Simulation summary

## HfTiMo2Si4 (C2/m), neutral Ti on the Mo site (Ti_Mo), 32-atom cell, from the pure elements
DFT-PBEsol results
formation energy: -0.37 eV